| Compound | Space group | Case | Functional | Remark | Result |
|---|---|---|---|---|---|
| Ca2AlO4 | I4/mmm | cadmium-for-aluminum substitution, 1 in 5 | r2SCAN+SOC | - | DOS within ~0.4 eV of EF 0.526 states/eV per atom |
| Sn3Se4 | R-3m | ultrathin sheet, 1 layer | r2SCAN+rVV10 | doubtful | work function φ 5.18 eV |